We ran DFT (PBEsol) on silver incorporated on the zinc sublattice (Ag<sub>Zn</sub>) in ZnGa<sub>2</sub>S<sub>4</sub> (P-42m) (substituted fraction x = 1/4) (remark: doubtful: the moment doesn't fit the electron count, so bands are partly filled on this k-mesh) and found that its total spin magnetic moment of the cell is 0.555 Bohr magnetons and its highest spin magnetic moment among all atomic sites is 0.076 Bohr magnetons.
We ran hybrid DFT (HSE06) on the (11-20) surface of Pb3Sn2Se4Te (R3m) (4.3 Å film) and found that its VBM depth below vacuum is 5.04 eV.